crystal & symmetry & system & method & remark & result \\
\hline
Eu2PI & R-3m & (0001) surface, ending in half a plane of I over Eu & r²SCAN+rVV10 & - & work function 3.5 eV \\
GeTaF$_{7}$ & P2$_{1}$ & - & HSE06 & - & computed layer band gap 6.10 eV \\
NbCo$_{2}$B & P2$_{1}$/c & neutral vacant cobalt site (VCo), Wyckoff 4e, x = 0.28, y = 0.56, z = 0.85, cobalt-rich growth conditions & r2SCAN & - & unrelaxed formation energy 2.22 eV; change of net moment 0.8 μB \\
K$_{2}$Mg$_{2}$AsP & P4mm & hydrogen interstitial defect (H$_{\mathrm{i}}$), optimal growth conditions for forming the defect & r²SCAN+rVV10 with HSE06 band edges & further charges may be stable & formation energy with Fermi level in mid gap 1.47 eV \\
ordered In$_{1.5}$Ga$_{0.5}$O$_{3}$ & Ia$\bar{3}$ & (111) facet, 3 O termination above 3 O and 6 O & r2SCAN & - & filled surface states above valence top 0.42 eV; tensile surface stress averaged over directions 1.9 N/m \\
InSe2 & C2/m & - & r²SCAN+rVV10 & - & energy above hull 49 meV/atom; cohesive energy 3.20 eV/atom; density 5.78 g/cm³ \\
C & Fd-3m & P on C's site next to Si on C's site & r2SCAN & the host may rearrange around P_C–Si_C(-3) & transition level above valence band (-1/-3) 4.48 eV \\
ordered Ba$_{0.25}$Sr$_{0.75}$O & Pm$\bar{3}$m & (210) facet, BaSrO$_{2}$ termination above Sr$_{2}$O$_{2}$, from the bulk band edges & r2SCAN & - & electron affinity 0.3 eV \\